Calculated properties

We ran r²SCAN+rVV10 on Co3PtMn4 (space group Im-3m) and found that its formation energy from the elements is -0.3 eV/atom.
We ran DFT (PBEsol) on In4NP3 (space group Amm2) and found that its formation energy from the elements is 0.0 eV/atom.
We ran PET-OMat-S (machine-learned potential) on Ca2Rh3Al (space group R-3m) and found that its formation energy from the elements is -0.6 eV/atom.
We ran MS1 on Pb3ZnSn2S6 (space group C2/m) (remark: doubtful: it includes the strain energy of another functional's geometry) and found that its formation energy from the elements is -0.4 eV/atom.